Zr2Ga3 [Fdd2] | r²SCAN | pressure dependence ∂ν_i/∂P of the highest-frequency vibration: 3.6 cm-1/GPa | mode Grüneisen parameter of the highest-frequency phonon: 1.79 | lowest mode Grüneisen parameter γ_i, excluding modes below 50 cm-1: 1.2 | K: 121 GPa
ordered AlSb0.25As0.75 [P-43m] | r²SCAN | Frohlich mass (hole): 0.53 m₀ | Fröhlich effective mass for electrons: 0.21 m₀